1. low-density non-crystalline InGaZnO4 (mass density 4.75 g/cm³), Zn atom (bonded to 4 O; 2.85 Å from the defect) at interstitial H (charge -1; as H on metal; nearest metals In at 1.7 Å, Zn at 2.8 Å, Ga at 3.6 Å and Ga at 3.8 Å): DFT-r2SCAN (remark: not checked against measurements; a learned potential made the glass; usually not the lowest form at this charge; without the cell's charged background, about 0.2 eV higher per unit of positive charge; with the core hole its sign may differ) ΔEB(Zn 1s, initial state) with respect to the pristine-film Zn average -0.03 eV, change in the atom's initial-state Zn 1s binding energy on introducing the defect 0.05 eV